{"formula": "amorphous SiO2 with 4.1 OH/nm²", "case": "reaction O-H* + Ru(acac)2(CO)2 → O-Ru(acac)(CO)2* + Hacac (Ru(acac)2(CO)2 = bis(acetylacetonato)dicarbonylruthenium) at a full inhibitor layer of acetic acid (bound by AcOH + OH* → C2H3O2* + H2O; 3.4 per nm²), 1.45 nm² slab cell, gas phase at 10 Pa", "xc": "transition-state theory on ωB97M-V//r2SCAN+rVV10", "remark": "not checked against measurements; crowded by its periodic images; from a constrained structure, not a true saddle; one patch of a glass that a learned potential made; other bonds change too; the slab has a lower form; with estimated vibrations", "log10 of the forward rate constant from the adsorbed state (s⁻¹) at 250 °C": -10.2}
{"formula": "gaseous AlCl2(NiPr2)", "xc": "PBE0-D3(BJ)", "dipole moment of the molecule, μ [D]": 2.77, "highest occupied molecular orbital eigenvalue, ε_HOMO [eV]": -6.72, "theoretical ΔE_HOMO-LUMO [eV]": 5.97, "E_ZPE [kJ mol⁻¹]": 522.4, "standard-state entropy at 298 K [J/(mol K)]": 481, "harmonic frequency of the strongest IR band [cm^-1]": 597}
{"formula": "gas-phase reaction MoO2Cl2 + C6H5OH → MoO(OC6H5)(OH)Cl2", "case": "second reactant: a molecular model of a phenolic hydroxyl; surface modeled: an oxidised carbon mask, or a resist", "xc": "ωB97X-D3(BJ)", "entropy change of the reaction at 298 K and 1 bar [J/(mol K)]": -169.8, "ΣZPE(products) − ΣZPE(reactants) [kJ mol⁻¹]": 1.5}
{"formula": "amorphous Si2N2O with 1.7 NH2, 3.4 OH and 3.4 NH per nm²", "case": "etch step (*NH)2(*O)Si(OH) + H2O(g) → (*NH)(*O)Si(OH)2 + *NH2 (H2O breaking the Si-N back bond), at the Si that starts bonded to O at 1.62, O at 1.66, N at 1.70 and N at 1.73 Å, whose 1.73 Å bond breaks, 1.18 nm² cell", "xc": "r2SCAN+rVV10", "remark": "its edge-sharing tetrahedra may be unusually reactive; one patch of a glass that a learned potential made; one site of one small amorphous model; the surface is metastable, as it has a lower form", "length of the new silicon–oxygen bond in the reaction product [Å]": 1.63, "length of the new nitrogen–hydrogen bond in the reaction product [Å]": 1.01}
{"formula": "c-[C(CHCH)CHCHCHCH]* + O* → c-[C(CHC)CHCHCHCH]* + OH* on Ru(0001)", "xc": "rev-vdW-DF2", "remark": "not checked against measurements", "reaction energy E_rxn, non-interacting separate adsorbates [eV]": 0.49}
{"formula": "loss of one H atom from adsorbed CH2CHCC to the Mo(321) surface, leaving CHCHCC* and H*", "xc": "RPBE//rev-vdW-DF2", "remark": "not checked against measurements", "reaction energy E_rxn, non-interacting separate adsorbates [eV]": -0.35}
{"formula": "HF-induced splitting of B(OH)2-NHSiH3 (SiBN model cluster) at its B–N bond with H3O⁺ as co-reactant under aqueous conditions", "case": "associative reaction path, 1 M etchant as a preformed complex, 3 added explicit waters", "xc": "ωB97M-V/SMD//B3LYP-D4", "remark": "this method missed its lab check", "E_el(reactant complex) − E_el(separated reactants) [kJ mol⁻¹]": -37.2, "TS1 electronic energy relative to infinitely separated reactants (B-F bond forming, H transferring) [kJ mol⁻¹]": -35.3, "electronic energy of the intermediate (IM, adduct) relative to the separated-reactant asymptote [kJ mol⁻¹]": -93.0, "electronic energy change from the isolated reactants to transition state 2 (B-N bond dissociation) [kJ mol⁻¹]": -50.4, "electronic energy of the post-reaction complex with respect to the separated reactants [kJ mol⁻¹]": -96.0}
{"formula": "the gas-phase reaction MgH2 + H2O → MgH(OH) + H2", "xc": "ωB97M(2)//PBE0-D3(BJ)", "remark": "not checked against measurements; the reactants first form a complex; the barrier from the reactants' complex may be much higher", "single-step enthalpy barrier at 298 K from separated reactants [kJ mol⁻¹]": -34.6}